DFT results

At the r²SCAN level, one N atom replacing one O atom in amorphous In-Ga-Zn oxide (In:Ga:Zn atomic ratio 5:1:3) (charge 0, with N bonded to Zn at 2.09 Å, In at 2.11 Å, In at 2.23 Å, In at 2.61 Å) (remark: a learned potential made the glass) shows a Bader partial charge on that nitrogen of -1.10 e.
According to rev-vdW-DF2 on r2SCAN+rVV10 geometries, one W atom on a substrate-free 1T-PtSe2 single layer with an isolated Se vacancy in the upper atomic plane of Se (remark: the same calculation in r2SCAN+rVV10 missed its lab check; a lower state that displaces an atom of the sheet isn't counted) has an E_ads at the most favorable site, referenced to the isolated atom, positive for binding of 6.23 eV.
At the scalar-relativistic ωB97M-V level, a free pair of neutral silicon and ruthenium atoms (state: lowest found, energy reference: free atoms) (remark: not checked against measurements) shows an energy relative to the separated atoms at R = 1.8 Å of -2.552 eV and an energy relative to the separated atoms at R = 2 Å of -3.593 eV.
At the r2SCAN-D4//ωB97X-D3(BJ) level, the gas-phase dissociative ionization e⁻ + AsCl2(SMe) → AsCl(SMe) + Cl⁺ + 2 e⁻ (remark: not checked against measurements) shows a reaction threshold energy from thermochemistry at 0 K of 16.21 eV.